rev-vdW-DF2 predicts that IrCl3 adsorbed on Si-terminated IrSi(011) (axes b < a < c) with 8.3 I per nm² adsorbed beforehand (1.57 nm² surface supercell) (remark: this method missed its lab check on clean surfaces; the layer rearranges into a higher form than its reference, and a lower one may exist; it may split as it lands; a bond is so stretched that an adsorbate may be little more than its pieces; an adsorbed state may be short-lived; the clean surface was searched harder than the layer) has a change in E_ads with respect to the pristine surface (positive = less strongly bound) of 2.11 eV.
optB88-vdW//rev-vdW-DF2 gives the SiH3SiH2 adsorbate on the Si termination of Mo3Si(110) with an existing PF3 adlayer (3.7 PF3 nm⁻²) (1.35 nm² surface supercell) (remark: the same calculation in rev-vdW-DF2 missed its lab check on clean surfaces; the layer rearranges into a higher form than its reference, and a lower one may exist; an adsorbate has partly split) a change in E_ads with respect to the pristine surface (positive = less strongly bound) of 0.69 eV.
RPBE//rev-vdW-DF2 gives CH3CH2I* on Mo(110) at an EtCp precoverage of 2.3 nm⁻² (1.75 nm² surface supercell) (remark: the same calculation in rev-vdW-DF2 missed its lab check on clean surfaces; the clean surface's cell may differ in width) a change in E_ads with respect to the pristine surface (positive = less strongly bound) of 1.10 eV.
rev-vdW-DF2 predicts that CH3CH2I(ads) on Rh(111) with an initial acetylacetonate coverage of 1.9 per nm² (1.57 nm² cell, acac: acetylacetonate) (remark: this method missed its lab check on clean surfaces; the clean surface's cell may differ in width) has a change in E_ads with respect to the pristine surface (positive = less strongly bound) of 0.20 eV.
optB88-vdW//rev-vdW-DF2 predicts that Mo(C6H6)2 adsorbed on the silicon-terminated (112) face of tetragonal MoSi2 already covered with 19.4 molybdenum atoms per square nanometer (1.65 nm² surface supercell) (remark: the same calculation in rev-vdW-DF2 missed its lab check on clean surfaces; the surface itself rearranges; an adsorbed state may be short-lived; it binds differently on the clean surface) has a change in E_ads with respect to the pristine surface (positive = less strongly bound) of -5.19 eV.
RPBE//rev-vdW-DF2 gives SiH2I2 adsorbed on Co/Si-terminated CoSi(100) precovered with 4.3 PF3 per nm² (1.17 nm² cell) (remark: the same calculation in rev-vdW-DF2 missed its lab check on clean surfaces; an adsorbate has partly split; an adsorbed state may be short-lived; it may split as it lands; it binds differently on the clean surface) a change in E_ads with respect to the pristine surface (positive = less strongly bound) of 1.50 eV.
rev-vdW-DF2 gives atomic O adsorbed on Ru(0001) precovered with 3.1 Me-amd per nm² (1.59 nm² cell, Me-amd: N,N'-dimethylacetamidinate) (remark: this method missed its lab check on clean surfaces; the clean surface's cell may differ in width) a change in E_ads with respect to the pristine surface (positive = less strongly bound) of 0.05 eV.
rev-vdW-DF2 gives TaF5 adsorbed on Si-terminated TaSi2(10-12) precovered with 6.5 I per nm² (1.53 nm² cell) (remark: this method missed its lab check on clean surfaces; the surface itself rearranges; an adsorbed state may be short-lived; the search may have missed a lower arrangement of the layer; it binds differently on the clean surface) a change in E_ads with respect to the pristine surface (positive = less strongly bound) of 0.22 eV.
RPBE//rev-vdW-DF2 gives SiH2Cl2 adsorbed on Ru/Si-terminated CsCl-type RuSi(110) precovered with 16.5 Ru per nm² (0.97 nm² cell) (remark: the same calculation in rev-vdW-DF2 missed its lab check on clean surfaces; the program warned about an electronic state; an adsorbed state may be short-lived; it may split as it lands; it binds differently on the clean surface) a change in E_ads with respect to the pristine surface (positive = less strongly bound) of 1.05 eV.
optB88-vdW//rev-vdW-DF2 predicts that Al(N(CH3)2)3 adsorbed on Al/Ni-terminated NiAl(110) precovered with 3.0 (Cp) per nm² (1.64 nm² surface supercell) (remark: the same calculation in rev-vdW-DF2 missed its lab check on clean surfaces; it binds differently on the clean surface) has a change in E_ads with respect to the pristine surface (positive = less strongly bound) of 1.62 eV.
optB88-vdW//rev-vdW-DF2 gives HCOOH adsorbate on Ir(211) predosed with 1.6 hfac per square nanometre (1.82 nm² cell, hfac: hexafluoroacetylacetonate) (remark: the same calculation in rev-vdW-DF2 missed its lab check on clean surfaces; the clean surface's cell may differ in width) a change in E_ads with respect to the pristine surface (positive = less strongly bound) of -0.32 eV.
optB88-vdW//rev-vdW-DF2 gives Ni(CO)4 adsorbed on the I-precovered (4.3 nm⁻²), Ni/Si-terminated NiSi(111) surface (1.16 nm² surface supercell) (remark: the same calculation in rev-vdW-DF2 missed its lab check on clean surfaces; an adsorbed state may be short-lived; it binds differently on the clean surface) a change in E_ads with respect to the pristine surface (positive = less strongly bound) of 0.57 eV.